Calculated properties

- TiTaO₄ (#119): MACE-MPA-0 (machine-learned potential) volume 12.5 Å³/atom
- Al7GaP2As6 (Pmm2): r2SCAN-L mean electron effective mass 0.33 m_e
- In₃SiCP₂N (#6): DFT-HSE06 computed band gap 0.60 eV
- Sc₅CoGa₄ (#123), -3% biaxial strain in the (001) plane, other dimensions held: PBEsol+SOC density of states within about 0.2 eV of the Fermi level 0.421 states/eV per atom, largest spin moment on one atom 0.688 μB, largest orbital moment on one atom, in size 0.031 μB
- Hf₄NbMoSe₆Te₆ (#1): MS0 (remark: doubtful: it includes the strain energy of another functional's geometry) formation energy -0.83 eV/atom
- Y₂AsSb (#156), at 6 GPa: SOGGA density of states within about 0.2 eV of the Fermi level 0.205 states/eV per atom
- C12H16NiO2S8 (P-1), at 4 GPa: DFT-r2SCAN computed smallest direct gap 0.507 eV
- CO2 (Cc): GW (G0W0@PBE) computed band gap 10.29 eV
- Zr₃S₃Se₂Te (#156): r2SCAN+D3(BJ) computed band gap 0.00 eV
- ZnAl2S2TeSe (P1), on the lattice of ZnGa2S2TeSe: DD-RSH-CAM onset of strong absorption (10 per μm) 4.204 eV, reflectance at 589 nm 17.43 %, refractive index at 589 nm 2.433, extinction coefficient at 589 nm 0.000, refractive index at 193 nm 2.893, extinction coefficient at 193 nm 1.756
- PtNi₇ (#65), +0.8% biaxial strain in the (001) plane: MEAM (force field) energy relative to the unstrained cell 1.056 meV/atom, mean in-plane stress, positive in tension 1.861 GPa
- TaPt₂Se₃Te₃ (#8), at 4 GPa: rVV10 computed band gap 0.00 eV